ordered In0.5Ga0.5P0.25As0.75 in P3m1, under an applied pressure of 6 GPa by HSE12s => calculated smallest direct gap 0.944 eV
Ag3Pt in Pm-3m, [111] axis strained uniaxially by +3% by PET-OMAD-S (machine-learned potential) (remark: without LO-TO splitting) => top optical phonon 186 cm-1